According to r2SCAN+rVV10 with HSE06 band edges, Pnma lanthanum gallate (100) grown on R3m barium titanate (11-20) has an Ev(LaGaO3) - Ev(BaTiO3) of -0.184 eV and an Ec(LaGaO3) - Ec(BaTiO3) of 1.65 eV.
At the r2SCAN+rVV10 with HSE06 band edges level, F-43m gallium phosphide (110) grown on P-1 HZO (001) [baddeleyite (001)] shows an Ev(GaP) - Ev(HfZrO4) of 2.41 eV and an Ec(GaP) - Ec(HfZrO4) of -0.746 eV.
At the r2SCAN+rVV10 with HSE06 band edges level, P-4m2 InGaP2(100) [zincblende (110)] on Pnma YScO3(001) shows an Ev(InGaP2) - Ev(YScO3) of 2.38 eV and an Ec(InGaP2) - Ec(YScO3) of -2.14 eV.
According to r2SCAN+rVV10 with HSE06 band edges, P42/mnm germanium dioxide (100) grown on I-42d CuBS2 (101) has an Ev(GeO2) - Ev(CuBS2) of -3.34 eV and an Ec(GeO2) - Ec(CuBS2) of -2.33 eV.
At the r2SCAN+rVV10 with HSE06 band edges level, Fm-3m strontium oxide (100) grown on P-4m2 Ga2AsP (001) [zincblende (100)] shows an Ev(SrO) - Ev(Ga2AsP) of -1.15 eV and an Ec(SrO) - Ec(Ga2AsP) of 1.86 eV.
According to r2SCAN+rVV10 with HSE06 band edges, Fm-3m YN(100) on Fd-3m Y2Ti2O7(110), fit 2 has an Ev(YN) - Ev(Y2Ti2O7) of 2.51 eV and an Ec(YN) - Ec(Y2Ti2O7) of -0.925 eV.
According to r2SCAN+rVV10 with HSE06 band edges, R-3m KLaO2 (0001) grown on R-3m RbNdS2 (0001) (remark: 4f levels left out) has an Ev(KLaO2) - Ev(RbNdS2) of 0.0568 eV and an Ec(KLaO2) - Ec(RbNdS2) of 2.11 eV.
According to r2SCAN+rVV10 with HSE06 band edges, P-3m1 erbium oxyselenide (0001) grown on Fm-3m lead selenide (111) (remark: 4f levels left out) has an Ev(Er2O2Se) - Ev(PbSe) of -0.756 eV and an Ec(Er2O2Se) - Ec(PbSe) of 1.91 eV.